At the DD-RSH-CAM level, a Mg interstitial (Mg(i)) in zinc-blende AlAs in F-43m (remark: the guest may have taken a host atom's site) shows a distance between Mg and its nearest neighbor As in the 0 charge state of 2.42 angstrom. According to r2SCAN+rVV10, 1T-TiS2 monolayer, free-standing, with one top-side S point vacancy and one Na atom (transition-state structure for through-plane migration across the sheet) has a sheet distortion energy (E_dist) of 2.60 eV. At the r2SCAN+rVV10 level, the reaction Si-Si + HF → Si-F + H-Si of one molecule with one Si-Si bond in silicon-rich hydrogenated amorphous silicon nitride (SiN:H) with 13% H (modelled as Si52N56H16) (at one 2.6 Å bond picked for a low transition state, with the attacked Si bonded to 2 N and 2 Si, and the leaving Si to 1 N and 3 Si at angles of 109°, 112° and 126° to the bond, at the transition state) (remark: the glass is a bond-switching model) shows a QTAIM charge of the attacked Si center of 1.95 e, a QTAIM charge of the leaving Si atom of 0.92 e, a net Bader charge on the reacting molecule's F of -0.78 e and an atoms-in-molecules (AIM) net charge of the transferred hydrogen of 0.34 e. According to optB88-vdW//rev-vdW-DF2, the reaction Ir(Me-amd)(CO)* → Ir(Me-amd)* + CO* on Al/Ir-terminated IrAl(110) (Me-amd: N,N'-dimethylacetamidinate) (remark: the same calculation in rev-vdW-DF2 missed its lab check) has a forward barrier Ea,fwd, referenced to the adsorbed reactant of 1.18 eV. According to r2SCAN+rVV10, a full inhibitor layer of methoxytrimethylsilane (bound by SiMe3(OMe) + H* → SiC3H9* + CH4O) on amorphous HfO2 film surface with an areal OH density of 6.7/nm² (supercell area 1.19 nm², surface density 2.5 molecules per nm²) (remark: one patch of a glass that a learned potential made) has a mean d(Si-O) of the bonds to the surface of 1.66 angstrom, a mean Q_Bader of a molecule's largest adsorbed fragment of 0.84 e and a Δμ per cell vs. the uninhibited surface (positive for positive end outward) of 0.15 e Å. At the r2SCAN+rVV10 level, the etch step (*Si)SiF3 + HF(g) → *SiH + SiF4(g) (HF breaking the last Si-Si back bond; once the site has reacted with 2 F2) on F-covered Si(110) with one adatom bound to each topmost Si (1.25 nm² surface cell) (remark: not checked against measurements; may include the relief of strain in an etched pit) shows a ΔE_rxn with reactants and products at infinite separation of -2.47 eV, a final-state energy relative to the separated reactants (products still adsorbed) of -2.71 eV and an E_des of the gaseous product of 0.24 eV. According to optB88-vdW//rev-vdW-DF2, the reaction Al(CH3)3* → Al(CH3)2* + CH3* on Al/Ni-terminated NiAl(110) precovered with 1.2 iPr-amd per nm² (1.64 nm² cell, iPr-amd: N,N'-diisopropylacetamidinate) (remark: the same calculation in rev-vdW-DF2 missed its lab check on clean surfaces' barriers; the saddle has no imaginary mode on a rigid slab) has a forward barrier Ea,fwd, referenced to the adsorbed reactant of 0.31 eV and an ETS − E(gas-phase reactant) of -0.30 eV. According to r2SCAN+rVV10, the reaction SiMe(NMe2)3 → C7H20N3Si* + H* (by C-H scission; SiMe(NMe2)3 = tris(dimethylamino)(methyl)silane) on W (110), bare (1.13 nm² supercell) has a dTS(C–H) of the bond cleaved in the reaction of 1.36 angstrom and a lower limit on the imaginary-mode wavenumber at the TS of 908 1/cm. At the r2SCAN with HSE06 band edges level, a Ni interstitial (Ni(i)) in tetragonal BaTiO3 (remark: the perfect host is probably unstable at 0 K; a lower state may be missing; less sure for a partly filled d or f shell; the host's gap is unsure) shows a charge-state transition level (+3/+2) referenced to the VBM of 0.86 eV and a charge-state transition level (+3/+2) under the CBM of 2.45 eV. At the rev-vdW-DF2//r2SCAN+rVV10 level, the reaction O-H* + Mo(NMe2)4 → O-Mo(NMe2)3* + HNMe2 (Mo(NMe2)4 = tetrakis(dimethylamido)molybdenum) on amorphous Al2O3 film surface with an areal OH density of 7.2/nm² (1.11 nm² supercell) (remark: not checked against measurements; one patch of a glass that a learned potential made; the slab has a lower form) shows a reaction energy between isolated reactants and isolated products of -0.61 eV and a reaction energy including product desorption, relative to the separated reactants, with the surface annealed of -1.14 eV. At the harmonic transition-state theory on RPBE//rev-vdW-DF2 level, the decomposition of chemisorbed or physisorbed ScBr3 to surface-bound ScBr2 and Br on Al/Sc-terminated Al3Sc(111) shows a log10 of the forward rate coefficient in s⁻¹ at 200 °C of 4.5, a log10 of the forward rate coefficient in s⁻¹ at 300 °C of 5.9, a log10 of the forward rate coefficient in s⁻¹ at 400 °C of 6.9, a 300 °C reverse rate constant per site at unit coverages, log10(k/s⁻¹) of 11.4 and a log10 of the reaction probability per gas-surface collision at 300 °C of 0.0. According to r2SCAN+rVV10//rev-vdW-DF2, adsorbed CH3NH on the silicon-terminated (210) surface of TiSi (indexed with b < c < a) (remark: the same calculation in rev-vdW-DF2 missed its lab check) has a formation energy taking CH4(g), NH3(g) and H2(g) as reference states of 0.24 eV. At the DFT-LDA level, GaN:Sc (41.7 cat%), layered hexagonal structure with the layers fixed flat (Ga28Sc20N48 SQS supercell, one configuration, coherent with wurtzite (0001) at -2% biaxial strain) (remark: the same calculation in HSE06 missed its lab check) shows a calculated E_gap (counting any defect levels) of 2.01 eV. At the RPBE//rev-vdW-DF2 level, the decomposition of adsorbed Al(N(CH3)2)(C2H5) to adsorbed Al(C2H5) and N(CH3)2 fragments on the Al-terminated (110) surface of γ-TiAl shows a forward barrier Ea,fwd, referenced to the adsorbed reactant of 0.62 eV. According to DD-RSH-CAM, Gd on the Ge site in zinc blende Ge0.5Si0.5 (remark: not converged with the cell's size; a charge may not be stable; this method missed its lab check on levels) has a zero-phonon line for electron capture in charge state 0 of 0.72 eV, a relaxation energy E_rel (electron capture, initial charge 0) of 0.25 eV, an average phonon energy for electron capture in charge state 0 of 22 meV, a HR factor S, lower limit (e⁻ capture, charge state 0) of 11.1, a classical CC-diagram barrier to nonradiative electron trapping by a defect of charge 0 of 0.22 eV and an emission peak energy for radiative electron capture in charge state 0 of 0.47 eV. At the r2SCAN on r2SCAN+rVV10 geometries level, the reaction Al-O + HF → Al-F + H-O of one molecule with one Al-O bond in amorphous HfAl2O5 (mean over 3 typical bonds) (remark: the same calculation in r2SCAN+rVV10 missed its lab check on reaction energies; a learned potential made the glass; the search is unsure in glasses with a metal; many such bonds gave no path; at some sites the attacked bond doesn't fully break) shows a net reaction energy E_rxn (reference: molecule in vacuum and empty glass matrix, negative values favorable) of -0.14 eV. According to PBE0-D3(BJ)//ωB97X-D3(BJ), the gas-phase dissociative electron attachment e⁻ + InMeF → InMe + F⁻ (remark: not checked against measurements) has a 0 K thermochemical threshold energy of 0.40 eV. At the r2SCAN-D4/SMD//B3LYP-D4 level, Si–O bond cleavage in Si(OH)3-OSiH3 (SiO2 cluster model) by two HF molecules in aqueous solution (associative mechanism, 3 additional explicit waters, preformed etchant complex at 1 mol/L) (remark: this method missed its lab check) shows a ΔGRC relative to isolated reactants (T = 25 °C) of 10.1 kJ mol⁻¹, a G(TS1) − G(separated reactants) for Si–F bond formation with H transfer at 25 °C of 51.8 kJ mol⁻¹, a relative Gibbs energy of intermediate 1 (adduct, 25 °C, separated reactants = 0) of 32.2 kJ mol⁻¹, a ΔG(TS2, 3 H transfers) vs. separated reactants at 25 °C of 36.1 kJ mol⁻¹, a G(INT2, adduct) − G(separated reactants) at 25 °C of 37.0 kJ mol⁻¹ and a relative free energy of the product complex (PC) at 25 °C, with the sum of the isolated reactants set to zero of 6.0 kJ mol⁻¹. According to a collision-limit estimate on ωB97M(2)//PBE0-D3(BJ) with Lindemann falloff, the gas-phase reaction WCl3 → WCl2 + Cl (remark: not checked against measurements; a ground state's spin is unsure) has an upper-limit log10 k (k in s⁻¹) at 300 °C with 100 Pa of N2 as bath gas of -25.1. At the r2SCAN with HSE06 band edges level, O substituting for N (O(N)) in β-Si3N4 in P63/m (at the 2c position, 3 × Si at ⟨d⟩ = 1.73 Å) (remark: the host's gap may be too narrow; this method missed its lab check) shows a charge-state transition level (+1/−1) referenced to the VBM of 4.00 eV and a charge-state transition level (+1/−1) under the CBM of 1.77 eV. At the RPBE//r2SCAN+rVV10 level, the reaction Cl(g) → Cl(surface) on initially bare Cu(110), after adsorbing 5.6 Cl per nm² (0.72 nm² cell) (remark: r2SCAN+rVV10 missed its lab check) shows a mean energy of reaction for building up this coverage from zero of -3.14 eV. At the PBEsol at r2SCAN's lattice level, a defect pair of a H interstitial and Cd substituting for Ga (H(i)–Cd(Ga)) in wurtzite GaN (charge 0, Cs symmetry, local vibrational mode: the highest of 4, mainly a stretch of N-H) shows a harmonic frequency of 3133 1/cm. At the r2SCAN+rVV10 level, a free-standing (-101) film of 8 cation layers cut from monoclinic (P21/c) ZrO2 (at +1.5% biaxial strain, bare) (remark: not checked against measurements) shows a layer-averaged bond length for cation layer 1 (layer 1 outermost, both faces averaged) of 2.048 angstrom, a layer-averaged bond length for cation layer 2 (layer 1 outermost, both faces averaged) of 2.149 angstrom, a layer-averaged bond length for cation layer 3 (layer 1 outermost, both faces averaged) of 2.177 angstrom and a layer-averaged bond length for cation layer 4 (layer 1 outermost, both faces averaged) of 2.150 angstrom. According to ωB97M-V//r2SCAN+rVV10, HCl on pristine cubic (bixbyite) In2O3(111) (undissociated, 0.56 molecules/nm²) (remark: not checked against measurements; at best metastable, as a reacted form is lower in r2SCAN+rVV10) has an adsorption energy (negative if bound) of -0.40 eV. According to PBE0-D3(BJ), gaseous Sn(NH2)(NMe2)3 has a shortest Sn-N distance, centre to ligand of 2.019 angstrom, a longest Sn-N bond length, centre to ligand of 2.030 angstrom, a partial charge on the central Sn from IAO population analysis of 1.50 e and a QTAIM atomic charge q(Sn) at the central atom of 2.17 e. According to rev-vdW-DF2//r2SCAN+rVV10, iPrOH adsorbed on hydroxylated wurtzite ZnO(10-10), with 3.0 terminal OH, 3.0 bridging OH and 3.0 H2O per nm² (undissociated, 0.75 molecules/nm²) (remark: not checked against measurements) has an adsorption energy (negative if bound) of -0.74 eV. According to r2SCAN+rVV10, H2O adsorbed on α-cristobalite SiO2(101) with 4.9 NH2 per nm² (coverage 0.61 per nm², intact) (remark: the surface is metastable, as it has a lower form) has a slab deformation energy of 0.07 eV, a deformation energy of the adsorbate of 0.01 eV, an interaction energy of the strained adsorbate and surface in the distortion/interaction analysis of -0.65 eV, a nonlocal dispersion contribution to the adsorption energy of -0.09 eV, a zero-point energy change upon adsorption (ΔZPE) of 0.09 eV and a highest harmonic vibrational frequency of the adsorbate of 3790 1/cm. According to rev-vdW-DF2, the reaction CCH2CH2CCCHCHC* → CCHCH2CCCHCHC* + H* on Ru(0001) (remark: this method missed its lab check) has a forward barrier Ea,fwd, referenced to the adsorbed reactant of 0.50 eV. According to GGA-PBEsol, Pd segregant at the Ta-terminated Cu(111)/WC-type TaN(0001) coincidence interface (areal solute density 1/0.66 nm⁻², commensurate 4:3 surface cells, θ = 30°, ε(TaN) = -0.6%, -0.6%) (remark: not checked against measurements; an idealized interface, with no sites tried inside the TaN) has a solute segregation energy to the lowest-energy site from a substitutional site in bulk Cu (negative if bound) of -0.22 eV. According to B2GP-PLYP-D3(BJ)//ωB97X-D3(BJ), the gas-phase dissociative ionization e⁻ + nPrSH → C2H5⁺ + CH2SH + 2 e⁻ (parent molecule: 1-propanethiol) (remark: not checked against measurements) has a 0 K thermochemical threshold energy of 11.49 eV. At the scalar-relativistic PBE0 level, a pair of neutral As and Pd atoms in vacuum (lowest potential curve found, separated-atom asymptote set to zero) (remark: not checked against measurements) shows an interatomic potential energy U(r) at r = 0.3 Å of 9383.1 eV, an interatomic potential energy U(r) at r = 0.35 Å of 6266.0 eV, an interatomic potential energy U(r) at r = 0.4 Å of 4391.8 eV, an interatomic potential energy U(r) at r = 0.45 Å of 3161.4 eV, an interatomic potential energy U(r) at r = 0.5 Å of 2247.9 eV and an interatomic potential energy U(r) at r = 0.6 Å of 1205.3 eV. At the PBEsol (partly with r2SCAN force constants) + T-matrix and Boltzmann transport level, As substituting for O (As(O)) in beta-Ga2O3 in C2/m (1×10²⁰ cm⁻³ defects in charge state +1 on the threefold O site adjoining two tetrahedrally coordinated Ga, 300 K, BTE-RTA excluding scattering by free carriers) (remark: the same calculation in r2SCAN missed its lab check on dopants that give free carriers; the defect's scattering is probably a little low) shows a cut-off frequency below which phonon modes account for 50% of the lattice heat conduction of 2.0 THz and a Λph at 50% cumulative κph of 69 nm.